First-principles data

single Ge adatom on bare Ti-terminated TiN(111) by rev-vdW-DF2 (remark: the same calculation in r2SCAN+rVV10 missed its lab check on barriers; the program warned about an electronic state) => adatom migration barrier for hopping in the most favorable direction 0.246 eV
single yttrium atom on the (0001) face of ruthenium by GGA-PBEsol (remark: the same calculation in r2SCAN+rVV10 missed its lab check on barriers) => adatom migration barrier for hopping in the most favorable direction 0.193 eV
single bismuth atom on the (100) face of tungsten by GGA-PBEsol (remark: the same calculation in r2SCAN+rVV10 missed its lab check on barriers) => adatom migration barrier for hopping in the most favorable direction 0.960 eV, hopping diffusion barrier along the second easiest direction 1.231 eV
one magnesium atom adsorbed on a 1T-phase ZrS2 monolayer by rev-vdW-DF2 (remark: the same calculation in r2SCAN+rVV10 missed its lab check on barriers) => adatom migration barrier for hopping in the most favorable direction 0.579 eV
single sodium atom on the (100) face of iridium by r2SCAN+rVV10 (remark: this method missed its lab check on barriers) => adatom migration barrier for hopping in the most favorable direction 0.137 eV
one nitrogen atom adsorbed on a 1T-phase PtS2 monolayer by GGA-PBEsol (remark: the same calculation in r2SCAN+rVV10 missed its lab check on barriers; the adatom is metastable, as it's lower once it enters or rearranges the surface; it may sink or react before it hops) => adatom migration barrier for hopping in the most favorable direction 1.570 eV
a single Ni adatom on bare TiC(100) by rev-vdW-DF2 (remark: the same calculation in r2SCAN+rVV10 missed its lab check on barriers) => adatom migration barrier for hopping in the most favorable direction 0.104 eV
a single Pt adatom on monolayer 1T-PtSe2 by HSE06//r2SCAN+rVV10 (remark: the same calculation in r2SCAN+rVV10 missed its lab check on barriers) => adatom migration barrier for hopping in the most favorable direction 0.094 eV
adsorbed N monomer on the clean (0001) surface of beta-Si3N4 by r2SCAN+rVV10 (remark: this method missed its lab check on barriers; the search for paths was incomplete; a lower site may have been missed; it may sink or react before it hops; the surface is metastable, as it has a lower form) => adatom migration barrier for hopping in the most favorable direction 2.168 eV
single indium atom on the (110) face of rhodium by RPBE (remark: the same calculation in r2SCAN+rVV10 missed its lab check on barriers) => adatom migration barrier for hopping in the most favorable direction 0.272 eV, hopping diffusion barrier along the second easiest direction 0.798 eV, E_exch, barrier for swapping with a top-layer atom 0.782 eV
single oxygen atom on the (0001) face of rhenium by r2SCAN+rVV10 (remark: this method missed its lab check on barriers) => adatom migration barrier for hopping in the most favorable direction 0.903 eV
a single Cl adatom on bare GaAs(110) by rev-vdW-DF2 (remark: the same calculation in r2SCAN+rVV10 missed its lab check on barriers) => adatom migration barrier for hopping in the most favorable direction 0.561 eV, hopping diffusion barrier along the second easiest direction 1.154 eV